Computed values

| compound | space group | case | method | remark | result |
|---|---|---|---|---|---|
| W-Mo-Rh-Ag compound WMoRhAg | Pmmm, #47 | - | PBEsol+DMFT | - | highest long-lived on-site d-electron moment in the paramagnetic (PM) phase 0.197 μB; largest instantaneous d-electron local moment 1.769 μB; m*/m_band 1.127 |
| Ag4TiSe4 | I-42m | - | PBEsol+DMFT | - | highest long-lived on-site d-electron moment in the paramagnetic (PM) phase 0.000 μB; largest instantaneous d-electron local moment 1.544 μB |
| NbAg3 | P4/nmm | - | PBEsol+DMFT | - | highest long-lived on-site d-electron moment in the paramagnetic (PM) phase 0.170 μB; largest instantaneous d-electron local moment 1.769 μB; m*/m_band 1.108 |
| 1T-vanadium(IV) telluride | - | [1-100]–[11-20] shear strain: +2.25% | PBEsol+DMFT | - | highest long-lived on-site d-electron moment in the paramagnetic (PM) phase 1.090 μB; largest instantaneous d-electron local moment 2.156 μB; m*/m_band 2.065 |
| Zr-Fe-Pd compound ZrFe4Pd | F-43m, #216 | - | PBEsol+DMFT | - | highest long-lived on-site d-electron moment in the paramagnetic (PM) phase 1.626 μB; largest instantaneous d-electron local moment 2.296 μB; m*/m_band 3.728 |
| W3TiSe4Te4 | Pmm2, #25 | - | PBEsol+DMFT | - | highest long-lived on-site d-electron moment in the paramagnetic (PM) phase 0.117 μB; largest instantaneous d-electron local moment 1.535 μB; m*/m_band 1.038 |
| Sc-Ni-Al compound Sc3NiAl5 | P-62m, #189 | - | PBEsol+DMFT | - | highest long-lived on-site d-electron moment in the paramagnetic (PM) phase 0.000 μB; largest instantaneous d-electron local moment 0.987 μB; m*/m_band 1.024 |
| Zr-Ni-Cu compound ZrNi4Cu | F-43m, #216 | - | PBEsol+DMFT | - | highest long-lived on-site d-electron moment in the paramagnetic (PM) phase 0.100 μB; largest instantaneous d-electron local moment 1.013 μB; m*/m_band 1.499 |
| dicobalt boride | I4/mcm, #140 | - | PBEsol+DMFT | - | highest long-lived on-site d-electron moment in the paramagnetic (PM) phase 0.465 μB; largest instantaneous d-electron local moment 1.493 μB; m*/m_band 1.782 |
| Sr-Mg-Ti-Pt compound SrMgTiPt2 | I-4m2, #119 | - | PBEsol+DMFT | - | highest long-lived on-site d-electron moment in the paramagnetic (PM) phase 0.341 μB; largest instantaneous d-electron local moment 1.661 μB; m*/m_band 1.178 |
| Pt-Ni-Au compound Pt3Ni2Au | P4/mmm, #123 | - | PBEsol+DMFT | - | highest long-lived on-site d-electron moment in the paramagnetic (PM) phase 0.366 μB; largest instantaneous d-electron local moment 1.062 μB; m*/m_band 1.541 |
| awaruite (Ni3Fe) | - | - | PBEsol+DMFT | - | highest long-lived on-site d-electron moment in the paramagnetic (PM) phase 2.566 μB; largest instantaneous d-electron local moment 2.775 μB |
| Ni-Au-Sn compound Ni2AuSn2 | P3m1, #156 | - | PBEsol+DMFT | - | highest long-lived on-site d-electron moment in the paramagnetic (PM) phase 0.063 μB; largest instantaneous d-electron local moment 0.958 μB; m*/m_band 1.222 |
| titanium(IV) oxide-II | - | (001) biaxial strain, ε = -1.5% | PBEsol+DMFT | - | highest long-lived on-site d-electron moment in the paramagnetic (PM) phase 0.027 μB; largest instantaneous d-electron local moment 1.155 μB |
| titanium gallium silicide (TiGaSi) | Cmcm, #63 | uniaxial strain ε = +0.8% along [010] | PBEsol+DMFT | - | highest long-lived on-site d-electron moment in the paramagnetic (PM) phase 0.126 μB; largest instantaneous d-electron local moment 1.637 μB; m*/m_band 1.125 |
| manganous oxide | Cmc21, #36 | - | PBEsol+DMFT | - | highest long-lived on-site d-electron moment in the paramagnetic (PM) phase 4.772 μB; largest instantaneous d-electron local moment 4.795 μB |
| Ba2CuAuO4 | P4/mmm | - | PBEsol+DMFT | - | highest long-lived on-site d-electron moment in the paramagnetic (PM) phase 0.019 μB; largest instantaneous d-electron local moment 0.476 μB; m*/m_band 1.001 |
| Ba-Ni compound BaNi | P63/mmc, #194 | - | PBEsol+DMFT | - | highest long-lived on-site d-electron moment in the paramagnetic (PM) phase 0.123 μB; largest instantaneous d-electron local moment 0.899 μB; m*/m_band 1.393 |
| Ti4In3 | P6/mmm | - | PBEsol+DMFT | - | highest long-lived on-site d-electron moment in the paramagnetic (PM) phase 0.162 μB; largest instantaneous d-electron local moment 1.691 μB; m*/m_band 1.227 |
| Fe-Ga compound Fe5Ga | C2/m, #12 | uniaxial strain ε = +2.4% along [010] | PBEsol+DMFT | - | highest long-lived on-site d-electron moment in the paramagnetic (PM) phase 1.991 μB; largest instantaneous d-electron local moment 2.442 μB |
| magnesium niobium oxide (MgNb2O5) | Cmcm, #63 | - | PBEsol+DMFT | - | highest long-lived on-site d-electron moment in the paramagnetic (PM) phase 0.141 μB; largest instantaneous d-electron local moment 1.417 μB; m*/m_band 1.187 |
| Co2SiGe2 | P-3m1 | - | PBEsol+DMFT | - | highest long-lived on-site d-electron moment in the paramagnetic (PM) phase 0.085 μB; largest instantaneous d-electron local moment 1.323 μB; m*/m_band 1.211 |
| Fe-Ru-Pt compound FeRu3Pt4 | I4/mmm, #139 | - | PBEsol+DMFT | not the ground state | highest long-lived on-site d-electron moment in the paramagnetic (PM) phase 2.634 μB; largest instantaneous d-electron local moment 2.843 μB |
| dititanium carbide | Pnnm, #58 | fixed Sc2C cell | PBEsol+DMFT | - | highest long-lived on-site d-electron moment in the paramagnetic (PM) phase 0.139 μB; largest instantaneous d-electron local moment 1.591 μB; m*/m_band 1.196 |